Simulation summary

Within r²SCAN, CaYAl6 in Pmm2, #25 is found to have a reflectivity at 450 nm of 65 %, a reflectivity at 550 nm of 65 %, a reflectivity at 633 nm of 65 % and a reflectivity at 650 nm of 65 %.

Within r²SCAN, Y4Ge3 in I-43d (remark: metallic, and in good metals electrons carry most of the heat) is found to have a Pugh's ductility index (B/G) of 1.55, a longitudinal elastic wave velocity (v_l) of 4.92 km s⁻¹, a transverse elastic wave velocity v_t of 2.90 km s⁻¹, an average acoustic velocity of 3.21 km s⁻¹, a T_D of 328 K and a κ_min of 0.70 W/m·K.